Simulation summary

Formula & Symmetry & System & Functional & Remark & Result & lab value \\
\hline
cubic PbCsCl3 & Pm-3m, #221 & - & r2SCAN meta-GGA & - & calculated band-gap energy 2.5 eV & - \\
triclinic Al7P3SbAs3 & P1, #1 & - & DFT (PBE) & - & average volume per atom 23 Å³/atom & - \\
monoclinic Al2AsP & P21/m, #11 & - & DFT (PBE) & - & incompressibility 67 GPa & - \\
monoclinic Ta2LuYO8 & P2, #3 & - & MACE-MPA-0 (machine-learned potential) & - & average volume per atom 13 Å³/atom & - \\
Cr4Fe3RuN2 & I4/mmm & - & DFT (PBE) & doubtful & total magnetic moment per atom 0.2 μB/atom & - \\
tetragonal Ni2La3B2N3 & I4/mmm, #139 & (100) surface, 5.6 Å thick layer & DFT (PBEsol) & - & mean nearest-neighbour distance 1.941 Å; height difference between the highest and lowest nuclei in the film 3.696 Å; shortest nearest-neighbor distance 1.373 Å & - \\
monoclinic MoHfN2O2 & C2/m, #12 & - & PET-OMAD-S (machine-learned potential) & - & min. optical phonon freq. at Γ (imag. as negative) -117.0 1/cm & - \\
MgInAlO4 & Imma & Ge substituting for In, 1 in 4 & DFT (PBEsol) & - & calculated maximum gap around the Fermi energy 2.569 eV; calculated energy gap between occupied and unoccupied states 0.000 eV & - \\
monoclinic GaInSeTe & C2, #5 & (100) surface, 4.2 Å thick layer & DFT (PBE) & - & specific surface energy 0.1 J/m^2 & - \\
CdCl2-type CdBr2 & R-3m & sheet, 3 layers & HSEsol & - & calculated band-gap energy 4.1 eV & bulk CdBr2 (R-3m): band gap 4.47 eV \\
tetragonal BiOCl & - & sheet, thickness of 3 layers & PBEsol+D3(BJ) & - & E_vac − E_VBM 7.5 eV & - \\
cubic Cs2TeI6 & Fm-3m, #225 & (111) surface, 20.1 Å thick layer & r2SCAN meta-GGA & - & electron affinity χ 4.3 eV & - \\
monoclinic Al5Cu2Ag2Ni & Cm, #8 & - & DFT (PBE) & doubtful: it includes the strain energy of another functional's geometry & E_form -0.2 eV/atom & - \\
trigonal Sn3SiGe3C & P3m1, #156 & - & DFT-LDA & - & density of states within about 0.4 eV of the Fermi energy 0.278 states/eV per atom & - \\
zinc-blende CdTe & - & (110) surface, 11.6 Å thick layer & HSE06 hybrid DFT & - & electron affinity χ 3.6 eV & CdTe (cubic, F-43m): electron affinity 4.28 eV \\
monoclinic Pd2TeSe3 & Pc, #7 & - & rev-vdW-DF2 & - & density of states within about 0.4 eV of the Fermi energy 0.585 states/eV per atom & - \\